Simulation summary

| Formula | Space group | Case | Theory | net magnetic moment μ [μB per atom] |
|---|---|---|---|---|
| NiWO4 | P2/c | at 8 GPa | DFT (r2SCAN) | 0.33 |
| GaCo3Fe2 | C2/m, No. 12 | - | DFT (r2SCAN) | 1.74 |
| NpSb2 | Cmce | - | DFT (LDA) | 1.23 |
| VCrPt6 | P4/mmm | +1.5% biaxial strain in the (001) plane, other dimensions held | hybrid DFT (HSE06) | 0.48 |